Simulation summary

When the (001) CoNiSi surface (Pnma, orthorhombic) (d_slab = 7.0 Å) is calculated with PBEsol, the calculated band gap is 0.00 eV.
We ran HSE06 on the (100) Pd5Au surface (Cmmm, orthorhombic) (d_slab = 7.8 Å) (remark: doubtful: it includes the strain energy of another functional's geometry) and found that its surface energy per unit area is 1.44 J/m2.
When Ti2SnS2SeTe3 (P1, triclinic) is calculated with SCAN (remark: doubtful: it includes the strain energy of another functional's geometry), the energy relative to the composition-weighted average of Ti3S2SeTe3 and Sn3S2SeTe3 in their R3 forms is 31.19 meV/atom.
When neutral V_N (site 2 of 3) in Ca2MnWN4 (Pmn21, orthorhombic) (32-atom supercell, elemental reference states) is calculated with SevenNet-l3i5 (machine-learned potential), the ΔEf is 2.93 eV.
When BaLa3Te4 (Cmmm, orthorhombic) is calculated with SevenNet-l3i5 (machine-learned potential), the cell volume per atom is 36.9 A^3/atom.
When Cr5Ge3C (P63/mcm, hexagonal) is calculated with PBEsol+DMFT, the largest long-lived d-shell local moment in the paramagnetic state is 0.597 μ_B and the largest instantaneous d-shell moment m_inst is 2.022 μ_B.
When Mg2Cd4Hg2AsTe7 (P1, triclinic) (widely separated impurity pair) is calculated with HSE06 (remark: doubtful: it includes the strain energy of another functional's geometry), the defect–defect interaction energy (negative if attractive) is -0.106 eV.
We ran r2SCAN on SrCd6Zn4 (P-6m2) and found that its cell volume per atom is 20.9 A^3/atom.
When ordered Ta0.8Nb0.2 (I4/m, tetragonal) is calculated with rMS-RPBEl, the average DOS within approximately ±0.2 eV of the Fermi level is 1.367 states/eV per atom.
When the (100) ordered In0.4Ga0.6Sb surface (I-4m2, tetragonal) (d_slab = 6.7 Å) is calculated with r2SCAN, the ionization energy is 4.71 eV.
We ran r2SCAN on RaCoTeO6 (P312, trigonal) and found that its average DOS within approximately ±0.4 eV of the Fermi level is 0.317 states/eV per atom, its electron spin polarization in an energy window around EF is -97.84 % and its max. atomic spin moment ms is 0.715 μ_B.
When neutral Cu_i in Ag6Cu (R-3m, rhombohedral) (28-atom cell, Ag-rich growth conditions) is calculated with PET-OMat-S (machine-learned potential), the ΔEf is 1.40 eV.